Simulation summary

Task: estimate the r2SCAN ΔSCF on r2SCAN+rVV10 geometries result for a Cl atom (bonded to Hf of the surface; accepting an H bond from O) of reacted Si(nPr)Cl3 (split into C3H7Cl2Si (on Hf and O) and Cl (on Hf)) on hydroxylated m-HfO2(-111) with terminal and bridging OH coverages of 2.3 and 2.3 nm⁻² (0.76 nm⁻² coverage) (remark: its lab check passed, but had no case like this; other products may be lower).
Answer: Cl 2p3/2 BE (vs. E_vac of the adsorbate-free surface, one-point calibration to experiment) 202.83 eV

Q: What does harmonic transition-state theory on r2SCAN+rVV10//rev-vdW-DF2 give for the reaction Cu(hfac)(cod)* + O* → Cu(CF3C(O)CC(CF3)O)(cod)* + OH* on Cu(111) (cod: 1,5-cyclooctadiene, hfac: hexafluoroacetylacetonate) (remark: the same calculation in rev-vdW-DF2 missed its lab check on barriers; the barrier may be too low, as DFT didn't follow the whole path)?
A: The log₁₀(k_1/s⁻¹), forward step, per site with θ = 1 for each adsorbed reactant, T = 200 °C is 10.8, the log₁₀(k_1/s⁻¹), forward step, per site with θ = 1 for each adsorbed reactant, T = 300 °C is 11.1, the log₁₀(k_1/s⁻¹), forward step, per site with θ = 1 for each adsorbed reactant, T = 400 °C is 11.4 and the log10 k_b (s⁻¹ per site, unit coverages) at 300 °C is 6.0.

Task: estimate the HSE06 result for a vacancy of Hf next to a vacancy of O in HfZrO4 (Pc) (polar orthorhombic phase, Hf and Zr in alternate (001) planes, charge -3, spin 1/2, on the O site with 2 Hf and 1 Zr at a mean 2.11 Å, about C1 symmetry, nucleus: O with 2 Hf at 2.10 to 2.32 Å and 2 Zr at 2.14 to 2.25 Å, 2.25 Å from the atom with the most spin).
Answer: N_p↑ − N_p↓ in the atom's PAW sphere 0.016 electrons

Task: estimate the RPBE//r2SCAN+rVV10 result for the reaction SiH2Cl* → SiH* + HCl(g) (elimination from an adsorbed fragment; the group's Cl leaves with one of its own H atoms) at the two atoms of one dimer (Ge-SiH2Cl and Ge-H) on otherwise H-covered Ge(001) with a (2×1) reconstruction (cell cross-section 2.56 nm² parallel to the surface) (remark: not checked against measurements).
Answer: forward barrier from the beginning of the reaction path 2.72 eV and E_b,rev referenced to the adsorbed products 0.15 eV

Task: estimate the transition-state theory on HSE06-D3(BJ)//r2SCAN+rVV10 result for the reaction SiMe3(NMe2) → SiC5H15N(H)* (in which the surface's O-H bond parts, with what it took from the surface in brackets; SiMe3(NMe2) = (dimethylamino)trimethylsilane) on GaN(0001) with three OH and one H2O per four surface Ga atoms (1.05 nm² supercell, gas pressure 10 Pa) (remark: r2SCAN+rVV10 missed its lab check on sticking probabilities; no saddle was found; the polar slab has an unscreened field; the product can fall back, so it assumes a further step that takes 1 s; the slab has a lower form).
Answer: log10(r_net / s⁻¹) per site at 150 °C, competing reactions neglected -5.8, log10(r_net / s⁻¹) per site at 250 °C, competing reactions neglected -7.4, log10(r_net / s⁻¹) per site at 350 °C, competing reactions neglected -8.5 and log10(r_net / s⁻¹) per site at 450 °C, competing reactions neglected -9.3

Q: What does r2SCAN-D4//ωB97X-D3(BJ) give for the gas-phase ion-pair formation e⁻ + GeH2(OMe2) → GeH2⁻ + Me2O⁺ + e⁻ (remark: not checked against measurements)?
A: The thermodynamic threshold energy at 0 K is 8.94 eV.

Task: estimate the rev-vdW-DF2 result for the reaction Mo(CO)(NO)* → Mo(CO)* + NO* on Mo(110) (remark: this method missed its lab check; the saddle has no imaginary mode on a rigid slab; an earlier saddle may be higher).
Answer: intrinsic activation energy of the surface step, from the adsorbed reactant 0.75 eV

Q: What does r²SCAN give for zirconium-doped Pca2_1 HfO2 (50% of cation sites) with the dopants filling neighbouring cation planes perpendicular to the polar c axis successively (uniform switching with interconversion of polar and spacer layers, Hf16Zr16O64 supercell, no external stress) (remark: not checked against measurements; another path to the same state is lower)?
A: The ferroelectric switching barrier is 66.7 meV per formula unit.

Task: estimate the r²SCAN result for H_i defect in amorphous In-Ga-Zn oxide, cation ratio In:Ga:Zn = 3:2:1 (174-atom supercell, sample 2) (remark: a learned potential made the glass; not checked against measurements).
Answer: mean ΔE over all O sites (reference: most stable form found), charge +1 0.80 eV and site-to-site energy standard deviation over all O sites, charge +1 0.38 eV

Q: What does scalar-relativistic CCSD(T) give for an isolated pair of neutral Na and K atoms (lowest electronic state found, head-on collision, by centre-of-mass energy) (remark: not checked against measurements)?
A: The r_min(E = 1000 eV) is 0.4014 Å and the r_min(E = 3000 eV) is 0.2428 Å.

Q: What does RPBE on r2SCAN geometries give for dissolved Ta in NiAl (Pm-3m) (rich limits set by the pure elements or spontaneous vacancies, ignoring other compounds) (remark: the same calculation in r2SCAN missed its lab check; this route is in doubt)?
A: The equilibrium activation energy for diffusion by the Ni vacancy mechanism, relative to its most stable site (Ni-rich limit) is 6.04 eV, the Ni-rich equilibrium activation enthalpy of diffusion via V_Al, with its most stable site as the zero of energy is 2.41 eV, the Al-rich equilibrium activation enthalpy of diffusion via V_Ni, with its most stable site as the zero of energy is 2.92 eV and the equilibrium activation energy for diffusion by the Al vacancy mechanism, relative to its most stable site (Al-rich limit) is 3.45 eV.

Task: estimate the HSE06 ΔSCF on r2SCAN+rVV10 geometries result for a surface O atom (bonded to Si, and to C of the adsorbate; 1.2 Å below the adsorbate-free surface's top heavy atom) beside reacted benzaldehyde (inserted into a surface Si-O bond) on dried amorphous SiO2 surface with strained, exposed Si and a free OH density of 1.4 nm⁻² (0.69 nm⁻² coverage) (remark: its lab check passed, but had no case like this; one small patch, and a learned potential made the glass; the surface is metastable, as it has a lower form; other products may be lower).
Answer: O 1s BE (vs. E_vac of the adsorbate-free surface, one-point calibration to experiment) 537.78 eV and O 1s CLS relative to the substrate component -0.38 eV

Task: estimate the r2SCAN+rVV10 result for the etch step (*Si)SiF3 + HCl(g) → *SiH + SiClF3(g) (HCl breaking the last Si-Si back bond; once the site has reacted with 2 F2) on Si(111), with one F on each top Si atom (1.15 nm² cell) (remark: not checked against measurements; a better way to the gas may need less; an adsorbed atom starts beneath the surface; may include the relief of strain in an etched pit; other bonds change too; the product probably lies well above its usual form).
Answer: E_des of the gaseous product 0.47 eV

Task: estimate the LAK on r2SCAN geometries result for a Ga atom (bonded to 4 O; 2.66 Å from the defect) at interstitial H (charge -1; as a hydroxyl; nearest metals Ga at 2.4 Å, Ga at 2.7 Å, In at 2.7 Å, Ga at 2.8 Å and Ga at 3.1 Å) in amorphous oxide with a metal composition of In:Ga:Zn = 2:1:1 (remark: such values missed their lab check; a learned potential made the glass; the structure isn't a minimum in HSE06; it may ionize in a larger cell; metals trap two of the electrons, and in HSE06 such forms are almost never as stable as charge +1).
Answer: quadrupole interaction constant C_Q of the ⁷¹Ga nucleus 8.3 MHz

Q: What does r2SCAN with HSE06 band edges give for an O-on-N substitution (O_N) in β-trisilicon tetranitride (2c site, 3-fold coordinated by silicon, average site–Si distance 1.73 Å) (remark: this method missed its lab check)?
A: The q_max (stable charge states) is 1 e and the lowest charge state that is stable is -1 e.

Q: What does PBE0-D3(BJ) on r2SCAN+rVV10 geometries give for the reaction Si-N + H2O → Si-OH + H-N of one molecule with one Si-N bond in amorphous Hf2Si2O5N2 (at one 1.78 Å bond picked for a low transition state and for a low product, with the attacked Si bonded to 3 O and 1 N, and the leaving N to 3 Si at angles of 116° and 120° to the bond) (remark: barely checked against measurements; a learned potential made the glass; probably about 0.2 eV too low, to judge by coupled cluster on molecules; the search is unsure in glasses with a metal)?
A: The reaction barrier measured from the free molecule and the empty glass is -0.20 eV and the energy barrier relative to the most stable pre-reaction complex at the bond is 0.21 eV.

Task: estimate the r2SCAN + one-dimensional multiphonon theory with HSE06 coupling result for a vacancy on the Zn sublattice (V_Zn) in zincite (zinc(II) oxide) (spin magnetic moments of 3 and 2 μB in charge states +1 and 0, respectively) (remark: one charge would lose its carrier to a band; depends on the cell's size; depends on where the coupling is taken; such values missed their lab check badly, and real capture can be far faster).
Answer: σ_p (direct multiphonon, 300 K, q = 0) 4.3e-19 cm²

Q: What does PBEsol on rescaled r2SCAN geometries give for one oxygen atom introduced into the amorphous Ta4N5 structure (ensemble average over cells, no zero-point contribution) (remark: not checked against measurements; a most stable site has a host atom moved to another place, and a lower one may have been missed; a lower path may have been missed; for H in metallic glasses such barriers are mostly above the measured ones; a learned potential made the glass)?
A: The activation energy for diffusion is 3.34 eV.

Task: estimate the HSE06 on r2SCAN geometries result for an O atom (bonded to 1 In, 1 Ga and 1 Zn at 1.85 to 2.11 Å) in amorphous oxide with a metal composition of In:Ga:Zn = 1:3:2 (sample 2, generated by quenching, no defect introduced) (remark: such values missed their lab check; a learned potential made the glass).
Answer: ¹⁷O quadrupolar coupling constant C_Q 5.08 MHz

Q: What does HSE06 on r2SCAN+rVV10 geometries give for yttrium-doped Hf0.5Zr0.5O2, monoclinic P21/c polymorph, 6.25% cation-site substitution, 1.56% of O sites vacant as compensation (lattice-matched to the polar phase's (111) plane under +1% biaxial strain, own minimum-energy orientation, cation disorder from a single Hf15Zr15Y2O63 SQS) (remark: not checked against measurements; the monoclinic phase is strongly distorted)?
A: The HOMO offset relative to the polar Pca2_1 film, with levels aligned at the anions is -0.12 eV and the ΔE_CBM vs polar Pca21 film (anion alignment) is 0.40 eV.

Task: estimate the CCSD(T)//ωB97X-D3(BJ) result for gaseous SnBrI (name: bromoiodotin) (remark: not checked against measurements; probably a little low, as the bonds to iodine come out too short).
Answer: vertical first electron affinity 1.56 eV and anion vertical detachment energy 1.87 eV

Task: estimate the rev-vdW-DF2 result for RuI3 (Pmmn) (remark: not checked against measurements).
Answer: harmonic formation enthalpy at 298 K relative to solid Ru and gaseous I2 at 1 bar -0.345 eV per atom

Q: What does ωB97M-V//ωB97X-D3(BJ) give for gaseous AlMe3(py) (name: trimethyl(pyridine)aluminium)?
A: The weight of C-centered 2p orbitals in the relaxed anion's excess-electron orbital is 73 %, the weight of N-centered 2p orbitals in the relaxed anion's excess-electron orbital is 24 % and the root-mean-square radius of the excess electron's orbital at the optimized anion geometry is 2.0 Å.

Q: What does r²SCAN give for the (111) CTB in cubic carbon (Fd-3m, no. 227) (free-electron density of 2×10²⁰ /cm³)?
A: The excess volume per unit fault area, ΔV/A is 0.028 Å.